[r2SCAN+D4] bismuth(III) telluride (space group P-3m1): barrier height for layer gliding = 2.27 meV Å⁻², energy barrier for interlayer sliding at the more resistant gap if two exist = 2.27 meV Å⁻²
[DFT-r2SCAN] rubidium triborate (space group P212121): ΔH_f = -2.58 eV per atom
[DFT-r2SCAN] Gd2Mg3Si3O12(001) slab (space group I41/acd) (remark: may be polar): γ_surf = 1.58 J m⁻²
[DFT-r2SCAN] GdFeO3-type PrTiO3(001) slab: r2SCAN molecular adsorption energy of NH3 = -0.88 eV
[DFT-r2SCAN] Li8InO6 (space group R-3): bulk modulus B = 92 GPa
[DFT-r2SCAN] SnSi2O5 (space group P21/c): calculated electronic band gap = 3.46 eV
[DFT-r2SCAN] Ti7Ga2Sn2B8 (space group Pmn21): bulk modulus B = 168 GPa
[DFT-r2SCAN] Ca2YAgHg2O6 (space group P21/m): shear modulus = 18 GPa, modulus of elasticity = 50 GPa
[HSE06 without dispersion (on r2SCAN+D4's structures)] BiAl2O3F3 (space group P63cm), scheme: MBD-FI, parts: layers: E_exf (HSE06, no dispersion) = 36.2 meV Å⁻²
[DFT-PBEsol] Ti13Si3B20 (space group P-6m2): mean atomic volume = 9.5 Å^3/atom
[r2SCAN+rVV10] CsCl-type MgRh(310) slab: γ_surf = 2.07 J m⁻²
[DFT-r2SCAN] Sc2SiSe (space group Cmcm), neutral Se vacancy: change in total cell magnetization due to one vacancy = 0.00 Bohr magnetons
[r2SCANh] Hg4SeS3 (space group Pmn21): mean atomic volume = 26.6 Å^3/atom
[DFT-r2SCAN] LiAlC (space group P4/nmm): theoretical density = 2.34 g/cc, decomposition energy (negative if stable) = 53 meV atom⁻¹, cohesive energy = 4.44 eV per atom
[the RPA on parting layers (on PBEsol's orbitals, with r2SCAN+rVV10's spacing and relaxation)] WO(P2O7) (space group C2/m): E_exf (RPA) = 12.3 meV Å⁻²
[GLLB-SC] Li2CaMgAl2N4 (space group Pc): band gap calculated with the GLLB-SC functional = 5.42 eV